Calculated properties

nitrided SiO$_{2}$/4H-SiC (polar faces), added Al atom (bonded to 3 C at 1.91 to 1.92 Å; 3.5 Å into the 4H-SiC from the interface at the Si face (0001) of 4H-SiC) at Al on Si's site with added H (charge 0; 1.5 Å into the 4H-SiC from the interface at the Si face (0001) of 4H-SiC) in a stack by DFT-HSE06 (remark: one small model of the interface) → ground-state intrinsic atomic orbital (IAO) charge on the aluminum atom 0.89 e